{"formula": "NiFe", "sg": "Pm-3m", "xc": "HISS", "remark": "doubtful: it includes the strain energy of another functional's geometry", "energy relative to the P42/mmc structure [meV/atom]": 192.5}